DFT results

Within HSE06, a neutral As vacancy (site 8 of 8) in In5Al3As8 (space group Pm) (32-atom cell) (remark: doubtful) is found to have a net spin moment of the cell of 0.500 μB and a largest spin moment on one atom of 0.035 μB.